Within PBEsol on r2SCAN+rVV10 geometries, perovskite CaTiO3 with 5 Hf for Ti in 8 formula units (one quasi-random cell, stress-free, space group P1, pseudocubic axes a ≤ b ≤ c) (remark: this method missed its lab check) is found to have an optical permittivity along a of 4.99, an optical permittivity along b of 4.87 and an optical permittivity along c of 4.89. Within PBEsol on r2SCAN+rVV10 geometries, perovskite CaTiO3 with 1 Sc for Ti and 1 Nb for Ti in 8 formula units (lowest arrangement found, stress-free, space group P1, pseudocubic axes a ≤ b ≤ c) (remark: this method missed its lab check) is found to have an optical permittivity along a of 5.86, an optical permittivity along b of 5.88 and an optical permittivity along c of 5.80.